DFT results

compound & space group & case & method & remark & result \\
\hline
trigonal W$_{2}$Mo$_{2}$S$_{7}$Te & #156 & point defect As$_\text{S}$ (site 5 of 7), 1-in-21 replacement & optB88-vdW & doubtful & net spin moment of the cell 0.002 μB; largest spin moment on one atom 0.001 μB \\
Cd2SSe & P3m1 & As substituting for Se (site 1 of 3), 1 in 9 & LDA & doubtful: the moment doesn't fit the electron count, so bands are partly filled on this k-mesh & net spin moment of the cell 0.555 μB; largest spin moment on one atom 0.242 μB \\
trigonal TiSnS$_{2}$Se$_{2}$ & #156 & neutral point defect Va$_\text{Se}$ (next to 3 Ti), 24 atoms/cell & rev-vdW-DF2 & - & net spin moment of the cell 1.979 μB; largest spin moment on one atom 0.521 μB \\
monoclinic In$_{2}$Ga$_{2}$S$_{3}$Se & #6 & point defect Pb$_\text{In}$ (next to 1 Ga, 2 S and 1 Se), 1-in-8 replacement & PBEsol & - & net spin moment of the cell 1 μB; largest spin moment on one atom 0.235 μB \\
2H-AlP & - & point defect Pb$_\text{Al}$, 1-in-18 replacement & r2SCAN & doubtful & net spin moment of the cell 0.496 μB; largest spin moment on one atom 0.045 μB \\
rhombohedral B$_{6}$P & #166 & point defect S$_\text{P}$, 1-in-4 replacement & rSCAN & - & net spin moment of the cell 1 μB; largest spin moment on one atom 0.213 μB \\
tetragonal CoGa$_{2}$O$_{4}$ & #141 & point defect Al$_\text{Co}$, 1-in-4 replacement & PBEsol & doubtful: the moment doesn't fit the electron count, so bands are partly filled on this k-mesh & net spin moment of the cell 2.927 μB; largest spin moment on one atom 2.337 μB \\
Na2PdC2 & P-3m1 & Rh substituting for Pd, 1 in 6 & r2SCAN & - & net spin moment of the cell 0.999 μB; largest spin moment on one atom 0.679 μB \\
rhombohedral K$_{2}$HCl & #166 & neutral point defect Va$_\text{K}$, 28 atoms/cell & PBE & - & net spin moment of the cell 1 μB; largest spin moment on one atom 0.075 μB \\
alpha-cristobalite SiO2 & P41212 & Ga substituting for Si, 25% Ga & PBE & doubtful & net spin moment of the cell 1 μB \\
orthorhombic LaAlO$_{3}$ & #74 & point defect Zr$_\text{La}$, 1-in-8 replacement & PBE & - & net spin moment of the cell 1 μB; largest spin moment on one atom 0.617 μB \\
WMoS2Se2 & P3m1 & neutral S-on-Mo antisite, 24-atom cell & optB86b-vdW & doubtful: the moment doesn't fit the electron count, so bands are partly filled on this k-mesh & net spin moment of the cell 0.555 μB; largest spin moment on one atom 0.076 μB \\